{"compound": "trigonal Tl₂AgRhH₆", "space_group": "P3̄m1", "method": "WC", "volume [Å^3/atom]": 13}
{"compound": "rhombohedral In₂Ga₃As₃Bi₂", "space_group": "R3m", "method": "r2SCAN+SOC", "volume [Å^3/atom]": 29}
{"compound": "rhombohedral Mg₃N₂", "space_group": "R3̄c", "method": "r2SCAN+D4", "volume [Å^3/atom]": 12}
{"compound": "rhombohedral TiCoGe₂Si₂", "space_group": "R3m", "method": "DFT-HSE06", "volume [Å^3/atom]": 15}
{"compound": "orthorhombic Cs₂AgAuTiS₄", "space_group": "C222", "method": "PET-MAD-S 1.6 (machine-learned potential)", "volume [Å^3/atom]": 28}
{"compound": "NaBaAgSnSe4", "space_group": "I-4", "method": "SevenNet-0 (machine-learned potential)", "volume [Å^3/atom]": 30}
{"compound": "SnGe3Si6", "space_group": "Imm2", "system": "+1.5% biaxial strain in the (100) plane", "method": "PET-MAD-S 1.6 (machine-learned potential)", "volume [Å^3/atom]": 23}
{"compound": "monoclinic HgGa₂PbBr₄", "space_group": "C2/m", "method": "optB88-vdW", "volume [Å^3/atom]": 32}